Simulation summary

- amorphous C57Si22H21 at 2.175 g/cm³: r2SCAN+rVV10 (remark: a learned potential made the glass; this method failed its lab check; its conductivities tend to be low) thermal conductivity at 100 K from Allen-Feldman theory 0.362 W/(m K), thermal conductivity at 150 K from Allen-Feldman theory 0.551 W/(m K), thermal conductivity at 200 K from Allen-Feldman theory 0.687 W/(m K), thermal conductivity at 250 K from Allen-Feldman theory 0.784 W/(m K), thermal conductivity at 400 K from Allen-Feldman theory 0.943 W/(m K), thermal conductivity at 500 K from Allen-Feldman theory 0.995 W/(m K)
- amorphous Al75Hf15Sr10 oxide: r2SCAN+rVV10 (remark: a learned potential made the glass; this method failed its lab check; its conductivities tend to be low) thermal conductivity at 100 K from Allen-Feldman theory 0.400 W/(m K), thermal conductivity at 150 K from Allen-Feldman theory 0.610 W/(m K), thermal conductivity at 200 K from Allen-Feldman theory 0.774 W/(m K), thermal conductivity at 250 K from Allen-Feldman theory 0.897 W/(m K), thermal conductivity at 400 K from Allen-Feldman theory 1.11 W/(m K), thermal conductivity at 500 K from Allen-Feldman theory 1.17 W/(m K)
- amorphous Se34Ge27Ag20Ga19: r2SCAN+rVV10 (remark: a learned potential made the glass; this method failed its lab check; its conductivities tend to be low) thermal conductivity at 100 K from Allen-Feldman theory 0.221 W/(m K), thermal conductivity at 150 K from Allen-Feldman theory 0.240 W/(m K), thermal conductivity at 200 K from Allen-Feldman theory 0.247 W/(m K), thermal conductivity at 250 K from Allen-Feldman theory 0.251 W/(m K), thermal conductivity at 400 K from Allen-Feldman theory 0.255 W/(m K), thermal conductivity at 500 K from Allen-Feldman theory 0.256 W/(m K)
- amorphous Bi2O3-PbO (molar ratio 46:54): r2SCAN+rVV10 (remark: a learned potential made the glass; this method failed its lab check; its conductivities tend to be low) thermal conductivity at 100 K from Allen-Feldman theory 0.229 W/(m K), thermal conductivity at 150 K from Allen-Feldman theory 0.292 W/(m K), thermal conductivity at 200 K from Allen-Feldman theory 0.337 W/(m K), thermal conductivity at 250 K from Allen-Feldman theory 0.367 W/(m K), thermal conductivity at 400 K from Allen-Feldman theory 0.412 W/(m K), thermal conductivity at 500 K from Allen-Feldman theory 0.425 W/(m K)
- amorphous TiO2-PbO-Nb2O5 (molar ratio 74.3:20.9:4.7): r2SCAN+rVV10 (remark: a learned potential made the glass; this method failed its lab check; its conductivities tend to be low) thermal conductivity at 100 K from Allen-Feldman theory 0.408 W/(m K), thermal conductivity at 150 K from Allen-Feldman theory 0.593 W/(m K), thermal conductivity at 200 K from Allen-Feldman theory 0.729 W/(m K), thermal conductivity at 250 K from Allen-Feldman theory 0.826 W/(m K), thermal conductivity at 400 K from Allen-Feldman theory 0.983 W/(m K), thermal conductivity at 500 K from Allen-Feldman theory 1.03 W/(m K)
- amorphous Lu2O3-HfO2-TiO2 (molar ratio 22.7:41.7:35.6): r2SCAN+rVV10 (remark: a learned potential made the glass; this method failed its lab check; its conductivities tend to be low) thermal conductivity at 600 K from Allen-Feldman theory 0.899 W/(m K)
- amorphous Se83Si11As6: r2SCAN+rVV10 (remark: a learned potential made the glass; this method failed its lab check; its conductivities tend to be low) thermal conductivity at 100 K from Allen-Feldman theory 0.117 W/(m K), thermal conductivity at 150 K from Allen-Feldman theory 0.123 W/(m K), thermal conductivity at 200 K from Allen-Feldman theory 0.126 W/(m K), thermal conductivity at 250 K from Allen-Feldman theory 0.128 W/(m K), thermal conductivity at 400 K from Allen-Feldman theory 0.130 W/(m K), thermal conductivity at 500 K from Allen-Feldman theory 0.130 W/(m K)
- amorphous As39Te61: r2SCAN+rVV10 (remark: a learned potential made the glass; this method failed its lab check; its conductivities tend to be low) thermal conductivity at 100 K from Allen-Feldman theory 0.131 W/(m K), thermal conductivity at 150 K from Allen-Feldman theory 0.136 W/(m K), thermal conductivity at 200 K from Allen-Feldman theory 0.137 W/(m K), thermal conductivity at 250 K from Allen-Feldman theory 0.138 W/(m K), thermal conductivity at 400 K from Allen-Feldman theory 0.139 W/(m K), thermal conductivity at 500 K from Allen-Feldman theory 0.140 W/(m K)
- amorphous In2O3/Ga2O3-doped ZnO (18.2 mol% In2O3 and 3 mol% Ga2O3): r2SCAN+rVV10 (remark: a learned potential made the glass; this method failed its lab check; its conductivities tend to be low) thermal conductivity at 600 K from Allen-Feldman theory 0.863 W/(m K)
- amorphous Al92Si8 oxide: r2SCAN+rVV10 (remark: a learned potential made the glass; this method failed its lab check; its conductivities tend to be low) thermal conductivity at 100 K from Allen-Feldman theory 0.559 W/(m K), thermal conductivity at 150 K from Allen-Feldman theory 0.911 W/(m K), thermal conductivity at 200 K from Allen-Feldman theory 1.19 W/(m K), thermal conductivity at 250 K from Allen-Feldman theory 1.39 W/(m K), thermal conductivity at 400 K from Allen-Feldman theory 1.74 W/(m K), thermal conductivity at 500 K from Allen-Feldman theory 1.86 W/(m K)
- amorphous In2O3-HfO2-ZrO2 (molar ratio 48.1:35.6:16.3): r2SCAN+rVV10 (remark: a learned potential made the glass; this method failed its lab check; its conductivities tend to be low) thermal conductivity at 600 K from Allen-Feldman theory 0.924 W/(m K)
- amorphous Ta2O5-HfO2-SiO2 (molar ratio 31.6:52.6:15.8): r2SCAN+rVV10 (remark: a learned potential made the glass; this method failed its lab check; its conductivities tend to be low) thermal conductivity at 100 K from Allen-Feldman theory 0.339 W/(m K), thermal conductivity at 150 K from Allen-Feldman theory 0.456 W/(m K), thermal conductivity at 200 K from Allen-Feldman theory 0.544 W/(m K), thermal conductivity at 250 K from Allen-Feldman theory 0.610 W/(m K), thermal conductivity at 400 K from Allen-Feldman theory 0.726 W/(m K), thermal conductivity at 500 K from Allen-Feldman theory 0.765 W/(m K)
- amorphous SnO2-Al2O3-ZnO (molar ratio 61.4:13.6:25): r2SCAN+rVV10 (remark: a learned potential made the glass; this method failed its lab check; its conductivities tend to be low) thermal conductivity at 100 K from Allen-Feldman theory 0.418 W/(m K), thermal conductivity at 150 K from Allen-Feldman theory 0.571 W/(m K), thermal conductivity at 200 K from Allen-Feldman theory 0.681 W/(m K), thermal conductivity at 250 K from Allen-Feldman theory 0.760 W/(m K), thermal conductivity at 400 K from Allen-Feldman theory 0.888 W/(m K), thermal conductivity at 500 K from Allen-Feldman theory 0.927 W/(m K)
- amorphous Si49H24N15C12 at 2.322 g/cm³: r2SCAN+rVV10 (remark: a learned potential made the glass; this method failed its lab check; its conductivities tend to be low) thermal conductivity at 100 K from Allen-Feldman theory 0.362 W/(m K), thermal conductivity at 150 K from Allen-Feldman theory 0.509 W/(m K), thermal conductivity at 200 K from Allen-Feldman theory 0.605 W/(m K), thermal conductivity at 250 K from Allen-Feldman theory 0.669 W/(m K), thermal conductivity at 400 K from Allen-Feldman theory 0.768 W/(m K), thermal conductivity at 500 K from Allen-Feldman theory 0.799 W/(m K)
- amorphous Al2O3-HfO2-Y2O3 (molar ratio 37.6:49.6:12.8): r2SCAN+rVV10 (remark: a learned potential made the glass; this method failed its lab check; its conductivities tend to be low) thermal conductivity at 100 K from Allen-Feldman theory 0.383 W/(m K), thermal conductivity at 150 K from Allen-Feldman theory 0.565 W/(m K), thermal conductivity at 200 K from Allen-Feldman theory 0.708 W/(m K), thermal conductivity at 250 K from Allen-Feldman theory 0.814 W/(m K), thermal conductivity at 400 K from Allen-Feldman theory 0.993 W/(m K), thermal conductivity at 500 K from Allen-Feldman theory 1.05 W/(m K)
- amorphous Ta85W15 oxide: r2SCAN+rVV10 (remark: a learned potential made the glass; this method failed its lab check; its conductivities tend to be low) thermal conductivity at 600 K from Allen-Feldman theory 0.710 W/(m K)
- amorphous Si54Na30B16 oxide: r2SCAN+rVV10 (remark: a learned potential made the glass; this method failed its lab check; its conductivities tend to be low) thermal conductivity at 600 K from Allen-Feldman theory 0.825 W/(m K)
- amorphous Al2O3-HfO2 (molar ratio 33.3:66.7): r2SCAN+rVV10 (remark: a learned potential made the glass; this method failed its lab check; its conductivities tend to be low) thermal conductivity at 100 K from Allen-Feldman theory 0.377 W/(m K), thermal conductivity at 150 K from Allen-Feldman theory 0.562 W/(m K), thermal conductivity at 200 K from Allen-Feldman theory 0.711 W/(m K), thermal conductivity at 250 K from Allen-Feldman theory 0.825 W/(m K), thermal conductivity at 400 K from Allen-Feldman theory 1.02 W/(m K), thermal conductivity at 500 K from Allen-Feldman theory 1.08 W/(m K)
- amorphous Se55Ge28Te17: r2SCAN+rVV10 (remark: a learned potential made the glass; this method failed its lab check; its conductivities tend to be low) thermal conductivity at 600 K from Allen-Feldman theory 0.140 W/(m K)
- amorphous C17N18Si65 (mass density 2.502 g cm⁻³): r2SCAN+rVV10 (remark: a learned potential made the glass; this method failed its lab check; its conductivities tend to be low) thermal conductivity at 100 K from Allen-Feldman theory 0.427 W/(m K), thermal conductivity at 150 K from Allen-Feldman theory 0.619 W/(m K), thermal conductivity at 200 K from Allen-Feldman theory 0.741 W/(m K), thermal conductivity at 250 K from Allen-Feldman theory 0.819 W/(m K), thermal conductivity at 400 K from Allen-Feldman theory 0.930 W/(m K), thermal conductivity at 500 K from Allen-Feldman theory 0.963 W/(m K)
- amorphous TiO2-Nb2O5-La2O3 (molar ratio 66.7:21.3:12): r2SCAN+rVV10 (remark: a learned potential made the glass; this method failed its lab check; its conductivities tend to be low) thermal conductivity at 100 K from Allen-Feldman theory 0.431 W/(m K), thermal conductivity at 150 K from Allen-Feldman theory 0.606 W/(m K), thermal conductivity at 200 K from Allen-Feldman theory 0.732 W/(m K), thermal conductivity at 250 K from Allen-Feldman theory 0.823 W/(m K), thermal conductivity at 400 K from Allen-Feldman theory 0.972 W/(m K), thermal conductivity at 500 K from Allen-Feldman theory 1.02 W/(m K)
- amorphous ZnO-HfO2 (molar ratio 80:20): r2SCAN+rVV10 (remark: a learned potential made the glass; this method failed its lab check; its conductivities tend to be low) thermal conductivity at 100 K from Allen-Feldman theory 0.432 W/(m K), thermal conductivity at 150 K from Allen-Feldman theory 0.561 W/(m K), thermal conductivity at 200 K from Allen-Feldman theory 0.650 W/(m K), thermal conductivity at 250 K from Allen-Feldman theory 0.712 W/(m K), thermal conductivity at 400 K from Allen-Feldman theory 0.805 W/(m K), thermal conductivity at 500 K from Allen-Feldman theory 0.832 W/(m K)
- amorphous In2O3-SiO2-WO3 (molar ratio 57.5:22:20.5): r2SCAN+rVV10 (remark: a learned potential made the glass; this method failed its lab check; its conductivities tend to be low) thermal conductivity at 100 K from Allen-Feldman theory 0.389 W/(m K), thermal conductivity at 150 K from Allen-Feldman theory 0.501 W/(m K), thermal conductivity at 200 K from Allen-Feldman theory 0.576 W/(m K), thermal conductivity at 250 K from Allen-Feldman theory 0.627 W/(m K), thermal conductivity at 400 K from Allen-Feldman theory 0.708 W/(m K), thermal conductivity at 500 K from Allen-Feldman theory 0.733 W/(m K)
- amorphous SiO2-La2O3-Al2O3 (molar ratio 68.4:23:8.6): r2SCAN+rVV10 (remark: a learned potential made the glass; this method failed its lab check; its conductivities tend to be low) thermal conductivity at 600 K from Allen-Feldman theory 0.779 W/(m K)